[PBEsol ΔSCF on HSE06 geometries] SiO2/Si0.75Ge0.25(110) system with the in-plane lattice parameter fixed to that of Si, O atom (bonded to 1 H at 0.99 Å and 2 Si at 1.74 to 1.88 Å; bonded to the added H; 1.1 Å into the amorphous SiO2 from the interface) at interstitial H (charge +1; 1.3 Å into the amorphous SiO2 from the interface) in a stack (remark: atoms' shifts narrowly missed their lab check; one small model of the interface): core-level O 1s binding-energy shift (relative to the same atom without the defect) = 2.81 eV, initial-state part of the O 1s shift (relative to the same atom without the defect) = 2.71 eV, final-state (screening) part of the O 1s shift (relative to the same atom without the defect) = 0.10 eV
[HSE06 (relaxed in HSE06)] single water molecule incorporated molecularly or as two hydroxyl groups in melt-quenched amorphous InGaZnO4 (3 K/ps), at a site beside a void where it rests at charge 0 as two hydroxyls, with O bonded to In at 2.20 Å, In at 2.29 Å, In at 2.44 Å, and O bonded to Ga at 1.91 Å, Zn at 1.98 Å, Fermi level at the conduction band minimum, against water vapour (remark: a learned potential made the glass; not checked against measurements, and a related check on crystals missed; without dispersion; one site in one model): formation energy (charge 0) = -0.95 eV
[PBEsol at r2SCAN's lattice] ferroelectric orthorhombic HfO2, (Si_Hf–Al_Hf) defect complex, q = -3, point group C1: mean distance from Si to 3 O neighbours (for the defect's Si) = 1.732 Å, bond length Al-O (the shortest at the defect) = 1.829 Å
[HSE06 hybrid DFT] α-quartz SiO2 (space group P3221), N on O's site next to Sn on Si's site, charge 0, spin 1/2, about C1 symmetry, nucleus: O with 2 Si at 1.61 Å, 3.01 Å from the atom with the most spin: principal ¹⁷O hyperfine value (smallest in size) = -1.12 MHz, principal ¹⁷O hyperfine value (middle in size) = -1.14 MHz, principal ¹⁷O hyperfine value (largest in size) = -4.23 MHz, core-polarization part of the isotropic ¹⁷O hyperfine coupling = 0.57 MHz
[HSE06-D3(BJ)//r2SCAN+rVV10] Si(001)-(2×1):H surface with SB steps of the nonrebonded type, bare only at the reaction site, reaction SiHCl3(g) → SiCl3* + H* (dissociative adsorption) at two neighbouring atoms of a step's edge (bare Si and bare Si), 4.73 nm² surface cell (remark: not checked against measurements): adsorption energy before reaction (negative if bound) = -0.57 eV, reaction energy (from the separated reactants to the product) = -2.46 eV
[optB88-vdW//rev-vdW-DF2] dissociation of adsorbed CCO into adsorbed C2 and O on Ru(10-15) (remark: the same calculation in rev-vdW-DF2 missed its lab check): activation barrier from the adsorbed reactant = 1.14 eV
[r2SCAN+rVV10] single ruthenium adatom on molybdenum (110) subjected to 1.5% in-plane biaxial compression: distance to the nearest Mo atom (at its lowest site) = 2.37 Å, height above the clean surface's outermost atom (at its lowest site) = 1.81 Å, Bader charge (at its lowest site) = -0.60 e, magnitude of its Hirshfeld spin moment (at its lowest site) = 0.00 μB
[RPBE] Si at the Σ5 (210)[001] symmetric tilt grain boundary in fcc Cu, one solute atom per 0.86 nm² (remark: only its sign in r2SCAN was checked against measurements): Rice-Wang change in the work of separation per solute atom (negative if embrittling) (solute at its most stable site on either fracture surface) = 0.05 eV